Simulation summary

Q: What does r2SCAN give for C at the O position adjacent to Ti at the Hf position in monoclinic HfO₂ (charge +4, at a 3-fold site of O, C1 symmetry, atom: the defect's C, with 2 O and 2 Hf as neighbours)?
A: The single-atom spring constant k_max along the stiffest direction with all other atoms clamped is 53.8 eV/Å², the second-largest eigenvalue of the single-atom Hessian (all other atoms frozen) is 41.5 eV/Å² and the minimum principal value of the onsite force-constant tensor Φii (all other atoms clamped) is 11.9 eV/Å².

Q: What does r2SCAN give for Al on Si's site next to interstitial O in diamond cubic Si (space group Fd-3m) (charge -1, C1 but nearly Cs symmetry, atom: the defect's O, with 1 Si and 1 Al as neighbours)?
A: The single-atom spring constant k_max along the stiffest direction with all other atoms clamped is 60.0 eV/Å², the second-largest eigenvalue of the single-atom Hessian (all other atoms frozen) is 3.01 eV/Å² and the minimum principal value of the onsite force-constant tensor Φii (all other atoms clamped) is 0.77 eV/Å².